When ZnAu2GeS2Se2 [C2, monoclinic] is calculated with DFT-PBEsol (remark: doubtful: the gap is so narrow that the bands may be inverted), the electron effective mass m* is 0.16 m_e.
We ran DFT-PBEsol on BeHg2Zn2Te5 [R3m, rhombohedral] and found that its electron effective mass m* is 0.04 m_e.
When ScSbO4 [P2/c, monoclinic] is calculated with DFT-r2SCAN, the electron effective mass m* is 0.53 m_e.
We ran DFT-r2SCAN on SrSnP2O8 [P-3, trigonal] and found that its electron effective mass m* is 0.61 m_e.
We ran DFT-HSE06 on Cd2Hg2SSe2Te [C2] and found that its electron effective mass m* is 0.06 m_e.
We ran DFT-r2SCAN on Be3ZnSeTe3 [Pm] and found that its electron effective mass m* is 0.30 m_e.
When Sr3Al2O6 [I4/mmm] is calculated with DFT-PBEsol, the electron effective mass m* is 0.55 m_e.
When Cs2LaBiTe4 [P2/m] is calculated with DFT-r2SCAN (remark: doubtful), the electron effective mass m* is 0.29 m_e.
When MgCdHgSe3 [Cm, monoclinic] is calculated with DFT (LDA), the electron effective mass m* is 0.06 m_e.
We ran DFT-PBEsol on Ba3Ca3BiSb2H3 [R32, rhombohedral] and found that its electron effective mass m* is 0.29 m_e.
When NaIBr6 [R-3, rhombohedral] is calculated with DFT-PBEsol (remark: doubtful), the electron effective mass m* is 2.76 m_e.
We ran DFT-HSE06 on CsYIn2BrCl5 [P1] and found that its electron effective mass m* is 0.98 m_e.
When Cs3LaSc2S6 [Cm, monoclinic] is calculated with DFT-HSE06 (remark: doubtful), the electron effective mass m* is 0.63 m_e.
When Li2MgZnAs2 [P-4m2, tetragonal] is calculated with BEEF-vdW, the electron effective mass m* is 0.09 m_e.
We ran DFT-PBEsol on CsTl2BiF6 [R3] and found that its electron effective mass m* is 1.09 m_e.
When CaWS4 [I41/a, tetragonal] is calculated with DFT-r2SCAN, the electron effective mass m* is 0.87 m_e.
When K2InTlI6 [R3, rhombohedral] is calculated with MVS, the electron effective mass m* is 0.58 m_e.
When Cs2KTlF4 [Cm, monoclinic] is calculated with r²SCAN-L, the electron effective mass m* is 0.83 m_e.
We ran DFT (LDA) on ordered AlAs0.5P0.5 [R3m, rhombohedral] and found that its electron effective mass m* is 0.32 m_e.
We ran DFT-PBEsol on KRbCrH5 [Pmmm, orthorhombic] (remark: not the ground state; doubtful) and found that its electron effective mass m* is 0.68 m_e.
When CdGe2O2Br2 [C2/m, monoclinic] is calculated with rVV10, the electron effective mass m* is 0.47 m_e.
When Sr3AsClBr2 [P4/mmm, tetragonal] is calculated with LAK, the electron effective mass m* is 0.42 m_e.
We ran DFT-PBEsol on Cu2GaAlSeS3 [P1] and found that its electron effective mass m* is 0.15 m_e.
When Cu2CrS4 [P-42m, tetragonal] is calculated with DFT-r2SCAN, the electron effective mass m* is 2.16 m_e.